Computed values

According to r2SCAN+rVV10, the reaction Mo(NMe2)3* + H2 → MoH(NMe2)2* + HNMe2 on amorphous MoO3 with 4.1 OH per nm² (a model of molybdenum's native oxide), carrying the product of O-H* + Mo(NMe2)4 → O-Mo(NMe2)3* + HNMe2 (slab cell with a surface area of 1.46 nm²) (remark: not checked against measurements; a structure isn't fully relaxed; its electronic state is in doubt; one patch of a glass that a learned potential made; the precursor's own reaction is doubtful) has a net reaction energy with reactants and products at infinite separation of 0.75 eV and a product desorption energy of 0.80 eV.

According to transition-state theory on r2SCAN+rVV10, the reaction C4H7O2* → C4H7O* + O* at a full inhibitor layer of butanoic acid (bound by nPrCOOH → C4H7O2* + ½ H2; 6.3 per nm²) on bare ruthenium(0001) (slab cell with a surface area of 1.57 nm²) (remark: this method missed its lab check on layers' densities and losses; faster ways of decomposing weren't searched; the product can fall back, so it assumes a further step that takes 1 s; the products may lie far above their lowest places; with estimated vibrations) has a log10 of the site-normalized net reaction rate in s⁻¹ at 150 °C, with competing channels neglected of -12.5, a log10 of the site-normalized net reaction rate in s⁻¹ at 250 °C, with competing channels neglected of -10.2, a log10 of the site-normalized net reaction rate in s⁻¹ at 350 °C, with competing channels neglected of -8.6 and a log10 of the site-normalized net reaction rate in s⁻¹ at 450 °C, with competing channels neglected of -7.4.

According to optB88-vdW//r2SCAN+rVV10, bis(ethylbenzene)molybdenum adsorbed on amorphous Si2N2O (1.7 NH2/nm², 3.4 OH/nm², 3.4 NH/nm²) (slab cell with a surface area of 1.18 nm²) (remark: not checked against measurements; one patch of a glass that a learned potential made; the slab has a lower form) has an energy of molecular adsorption, with negative values meaning bound of -1.13 eV.

According to transition-state theory on r2SCAN+rVV10, the reaction [C4H9S]* + Hf(OiPr)4 → OiPr* + [C4H9S]Hf(OiPr)3 (Hf(OiPr)4 = tetraisopropoxohafnium) at a full inhibitor layer of butanethiol (bound by BuSH → C4H9S* + ½ H2; 6.1 per nm²), less one molecule per cell, on bare W(110) (1.48 nm² cell, gas at 10 Pa) (remark: not checked against measurements; from a constrained structure, not a true saddle; the final products' energy is unknown; the reference layer relaxed to a lower form; with estimated vibrations) has a log10 of the site-normalized net reaction rate in s⁻¹ at 150 °C, with competing channels neglected of -77.0, a log10 of the site-normalized net reaction rate in s⁻¹ at 250 °C, with competing channels neglected of -63.4 and a log10 of the site-normalized net reaction rate in s⁻¹ at 350 °C, with competing channels neglected of -54.1.

According to r2SCAN+rVV10, the reaction O-[C3H9Si]* + Mn(iPr-amd)2 → O-Mn(iPr-amd)* + [C3H9Si]iPr-amd (Mn(iPr-amd)2 = bis(N,N'-diisopropylacetamidinato)manganese) at a full inhibitor layer of (dimethylamino)trimethylsilane (bound by SiMe3(NMe2) + H* → SiC3H9* + C2H7N; 0.7 per nm²) on methylated amorphous SiO2 as a model for SiOCH, with 2.8 Si–CH3 nm⁻² and 1.4 OH nm⁻² (slab cell with a surface area of 1.45 nm²) (remark: not checked against measurements; one patch of a glass that a learned potential made; the slab may have a lower form) has an E_TS relative to the separated reactants of 1.11 eV, an activation barrier relative to the adsorbed state of 2.08 eV, a final-state energy with products adsorbed, relative to reactants at infinite separation of -0.19 eV and a net reaction energy with reactants and products at infinite separation of 1.14 eV.

According to HSE06-D3(BJ)//r2SCAN+rVV10, the reaction O-[C6H11]* + MoO2Cl2 → O-MoOCl2(O[C6H11])* at a full inhibitor layer of 3-hexyne (bound by hexyne + H* → C6H11*; 2.5 per nm²), less one molecule per cell, on amorphous HfO2 surface with an OH density of 6.7 nm⁻² (slab cell with a surface area of 1.19 nm²) (remark: not checked against measurements; one patch of a glass that a learned potential made) has a final-state energy with products adsorbed, relative to reactants at infinite separation of -0.73 eV.

At the optB88-vdW//r2SCAN+rVV10 level, the reaction Ru(chd)(CO)3 → RuC9H8O3* (in which its C bonds to the surface's O; Ru(chd)(CO)3 = tricarbonyl(1,3-cyclohexadiene)ruthenium) on model ruthenium native oxide, disordered RuO2 on Ru(0001), OH density 3.8 per nm² (slab cell with a surface area of 1.57 nm²) (remark: not checked against measurements; its electronic state is in doubt; one patch of a glass that a learned potential made) shows a final-state energy with products adsorbed, relative to reactants at infinite separation of -1.46 eV.

At the r2SCAN+rVV10 level, tetrakis(ethylmethylamido)hafnium adsorbed on H-terminated Si(110) (one H per top-layer Si atom) (slab cell with a surface area of 1.25 nm²) (remark: crowded by its periodic images) shows a Δμ per cell on adsorption (positive for positive end outward) of 0.14 e Å, a zero-point energy correction to the adsorption energy of 0.01 eV and an entropy of adsorption in the harmonic approximation at 250 °C and 1 bar of -212 J/(mol K).